TaTiSe4 [P-6m2] | LDA (VWN) | density of states within about 0.2 eV of the Fermi level: 0.662 states/eV per atom
Ag3Sb [Pmm2], uniaxially strained by +1% along [001] | DFT-LDA | density of states within about 0.2 eV of the Fermi level: 0.292 states/eV per atom | mean Fermi velocity: 9.200 10⁵ m/s
ZrTi3Si4 [Pmm2], under 15 GPa pressure | GGA-PBE | density of states within about 0.2 eV of the Fermi level: 0.538 states/eV per atom
MgIn3 [Pm-3m] | LDA+U | density of states within about 0.2 eV of the Fermi level: 0.375 states/eV per atom | mean Fermi velocity: 13.01 10⁵ m/s
Ni3Zn3Ge2 [Pmm2], [001], [010] shear strain component = +2.25% | vdW-DF-C09 | density of states within about 0.2 eV of the Fermi level: 0.402 states/eV per atom | energy relative to the unstrained cell: 1.101 meV/atom | shear stress: 1.120 GPa
YGaN2 [P4/mmm] | AM05 (remark: doubtful) | density of states within about 0.2 eV of the Fermi level: 0.140 states/eV per atom
SnTe [R-3m], cell parameters taken from GeTe | GGA-PBE (remark: doubtful) | density of states within about 0.2 eV of the Fermi level: 0.098 states/eV per atom
Au5Sb [R32], +1.6% equibiaxial strain in (0001), other strain components zero | PBE+D3(BJ) | density of states within about 0.2 eV of the Fermi level: 0.269 states/eV per atom
TiLi2Al [Fm-3m] | DFT-LDA | density of states within about 0.2 eV of the Fermi level: 0.549 states/eV per atom | mean Fermi velocity: 3.489 10⁵ m/s
Pd3Ni3Mn2N2 [P4mm], on the lattice of Pd3Ni3Zn2N2 | r2SCAN meta-GGA | density of states within about 0.2 eV of the Fermi level: 0.583 states/eV per atom | spin polarisation near the Fermi level: -49.40 % | largest spin moment on one atom: 4.346 μB
CuGeO2 [Cmc21], biaxial ε∥ = -3%, (001) plane | GGA-PBE | density of states within about 0.2 eV of the Fermi level: 0.333 states/eV per atom | energy relative to the unstrained cell: 17.01 meV/atom | mean in-plane stress, positive in tension: -7.556 GPa
HfTaSi4 [F222] | RPBE | density of states within about 0.2 eV of the Fermi level: 0.237 states/eV per atom